Compound  Space group  Case  Method  Result
YGe$_2$NbO$_6$  Amm2  (010) slab, 6.2 Å thick layer  DFT-PBEsol  EA 3.34 eV
ZnMgSe$_2$  Pmc2$_1$  arsenic incorporated on the selenium sublattice (site 2 of 2), site fraction 1/16  r²SCAN+D3(BJ)  substitution energy 2.65 eV